Calculations on BeZn3Se4 (space group Pm, monoclinic) with DSH yield a calculated electronic band gap of 3.50 eV. With HSE06, we obtain for ordered Cd0.4Zn0.6O (space group Cm, monoclinic) (+2.4% uniaxial strain along [100]) (remark: without LO-TO splitting) a highest optical phonon frequency at Γ of 538 cm-1. With PET-OMAD-S (machine-learned potential), we obtain for Rh2Ir (space group Immm) a cell volume per atom of 13.7 Å^3/atom. With PET-OMAD-S (machine-learned potential), we obtain for SrZrPt2Zn2 (space group P-3m1, trigonal) a cell volume per atom of 20.1 Å^3/atom.